Simulation summary

Task: estimate the MACE-MPA-0 (machine-learned potential) result for cadmium tin sulfide (Cd2SnS3) in C2/m (C2/m ordering).
Answer: transverse speed of sound in a polycrystal 1.954 km/s and elastic Debye temperature 232.2 K

Task: estimate the PET-OMat-S (machine-learned potential) result for ordered Ta0.5Nb0.5B2 in Cmmm.
Answer: transverse speed of sound in a polycrystal 4.665 km/s and elastic Debye temperature 730.1 K

Q: What does MACE-MPA-0 (machine-learned potential) give for MgZrPd2 in I-4m2?
A: The transverse speed of sound in a polycrystal is 1.829 km/s and the elastic Debye temperature is 235.1 K.

Q: What does r2SCAN give for GeSiO3 in P2/c?
A: The transverse speed of sound in a polycrystal is 3.119 km/s and the elastic Debye temperature is 424.0 K.

Q: What does r2SCAN give for niobium germanide (NbGe) in Immm?
A: The transverse speed of sound in a polycrystal is 3.125 km/s and the elastic Debye temperature is 398.8 K.

Q: What does r2SCAN give for CoPt5Cu4 intermetallic in P4/mmm?
A: The transverse speed of sound in a polycrystal is 2.166 km/s and the elastic Debye temperature is 304.6 K.

Q: What does PET-MAD-S 1.6 (machine-learned potential) give for strontium lanthanum aluminum germanide (SrLa2Al2Ge4) in P1 (P1 ordering)?
A: The transverse speed of sound in a polycrystal is 2.309 km/s and the elastic Debye temperature is 267.1 K.

Task: estimate the PBEsol result for Ti2FeF9 in P-3m1.
Answer: transverse speed of sound in a polycrystal 3.683 km/s and elastic Debye temperature 501.5 K

Task: estimate the r2SCAN result for Ga6AsSb5 in Pmm2.
Answer: transverse speed of sound in a polycrystal 2.590 km/s and elastic Debye temperature 282.2 K

Q: What does r2SCAN give for titanium cobalt germanide (TiCoGe) in P-62m (remark: doubtful: it relaxed to a cell whose proportions differ from the given one's by over 8%)?
A: The transverse speed of sound in a polycrystal is 3.440 km/s and the elastic Debye temperature is 475.4 K.

Task: estimate the PBEsol result for cerium iridium palladium silicide (Ce2Ir3PdSi4) in P-4m2.
Answer: transverse speed of sound in a polycrystal 2.348 km/s and elastic Debye temperature 306.7 K

Task: estimate the PBEsol result for UPtGa in P-62m.
Answer: transverse speed of sound in a polycrystal 1.875 km/s and elastic Debye temperature 236.2 K

Task: estimate the MACE-MPA-0 (machine-learned potential) result for titanium vanadium aluminum nitride (Ti3VAl2N2) in P-3m1 (ordered, space group P-3m1, 17% unlike pairs).
Answer: transverse speed of sound in a polycrystal 5.003 km/s and elastic Debye temperature 705.2 K

Q: What does PET-OMat-S (machine-learned potential) give for calcium lanthanum yttrium telluride (CaLaY2Te4) in Imma (ordered, space group Imma, 62% unlike pairs)?
A: The transverse speed of sound in a polycrystal is 1.934 km/s and the elastic Debye temperature is 204.5 K.

Task: estimate the PBEsol result for InPbI3 in Cmcm.
Answer: transverse speed of sound in a polycrystal 0.875 km/s and elastic Debye temperature 86.79 K

When Co (P63/mmc) is measured, the transverse speed of sound is 3000 m/s, or 3 km/s and the Debye temperature is 440 K (calorimetric, fit at T near theta/2).
Task: estimate the r2SCAN result for hcp Co.
Answer: transverse speed of sound in a polycrystal 2.950 km/s and elastic Debye temperature 448.4 K

Task: estimate the r2SCAN result for aluminum sulfide (AlS) in Pnnm.
Answer: transverse speed of sound in a polycrystal 3.101 km/s and elastic Debye temperature 360.4 K

Q: What does HSE06 give for hafnium silicide (Hf2Si) in P-62m?
A: The transverse speed of sound in a polycrystal is 2.911 km/s and the elastic Debye temperature is 359.9 K.

Q: What does MACE-MPA-0 (machine-learned potential) give for ordered SrTa0.5Nb0.5NO2 in P4bm?
A: The transverse speed of sound in a polycrystal is 3.557 km/s and the elastic Debye temperature is 492.2 K.

Task: estimate the PBEsol result for Al4B3P7 in Imm2 (at the lattice parameters of Al4B3As7).
Answer: transverse speed of sound in a polycrystal 5.133 km/s and elastic Debye temperature 632.3 K

Q: What does MACE-MPA-0 (machine-learned potential) give for titanium vanadium oxide (TiVO4) in Pmmm?
A: The transverse speed of sound in a polycrystal is 4.292 km/s and the elastic Debye temperature is 652.4 K.

Q: What does PET-OMat-S (machine-learned potential) give for Cu2ZnGeS3Te in P1 (P1 order with 42% unlike pairs)?
A: The transverse speed of sound in a polycrystal is 2.456 km/s and the elastic Debye temperature is 295.7 K.

Q: What does PBEsol give for ordered Mg0.2Cd0.4Zn0.4O in P1 (remark: doubtful: it relaxed to a cell whose proportions differ from the given one's by over 8%)?
A: The transverse speed of sound in a polycrystal is 2.266 km/s and the elastic Debye temperature is 320.9 K.

Q: What does HISS give for strontium platinum hydride (SrPtH4) in Immm?
A: The transverse speed of sound in a polycrystal is 1.715 km/s and the elastic Debye temperature is 247.0 K.

Task: estimate the PBEsol result for Pt3Ni5 in I-4m2.
Answer: transverse speed of sound in a polycrystal 2.555 km/s and elastic Debye temperature 369.2 K

Task: estimate the PET-OMAD-S (machine-learned potential) result for Cd2SnSe3S in Cc.
Answer: transverse speed of sound in a polycrystal 1.498 km/s and elastic Debye temperature 165.1 K

Task: estimate the MACE-MPA-0 (machine-learned potential) result for BaSr2O3 in C2/m.
Answer: transverse speed of sound in a polycrystal 3.006 km/s and elastic Debye temperature 372.6 K

Task: estimate the r2SCAN result for NbMnPd6 intermetallic in P4/mmm.
Answer: transverse speed of sound in a polycrystal 2.757 km/s and elastic Debye temperature 371.5 K

Q: What does r2SCAN give for In4GaPAs4 in Imm2?
A: The transverse speed of sound in a polycrystal is 2.471 km/s and the elastic Debye temperature is 274.0 K.

Task: estimate the r2SCAN result for Sb4N6Se in Pnnm.
Answer: transverse speed of sound in a polycrystal 1.887 km/s and elastic Debye temperature 226.3 K

Task: estimate the SevenNet-l3i5 (machine-learned potential) result for TaNbCN in C2.
Answer: transverse speed of sound in a polycrystal 3.120 km/s and elastic Debye temperature 465.7 K

Q: What does PET-OMat-S (machine-learned potential) give for RbCaSbBr6 in P-31m?
A: The transverse speed of sound in a polycrystal is 1.153 km/s and the elastic Debye temperature is 112.8 K.